First-principles data

With PBEsol, we obtain for a SrHfRu₄Si₄(010) slab (C2/m, monoclinic) (8.3 Å thick layer) a density of states N(E) averaged over approximately EF ± 0.2 eV of 0.730 states/eV per atom.
With PBEsol, we obtain for a PaSO(110) slab (F-43m, cubic) (8.4 Å thick layer) a density of states N(E) averaged over approximately EF ± 0.2 eV of 1.967 states/eV per atom.
Calculations on a face-centered cubic Pd(111) slab (13.4 Å thick layer) with LDA yield a density of states N(E) averaged over approximately EF ± 0.2 eV of 2.222 states/eV per atom.
With PBE, we obtain for a WVO₄(010) slab (Cmmm, orthorhombic) (3.4 Å thick layer) a density of states N(E) averaged over approximately EF ± 0.2 eV of 0.672 states/eV per atom, a spin polarisation near the Fermi level of 68.93 % and a maximum local spin moment of 2.047 μB.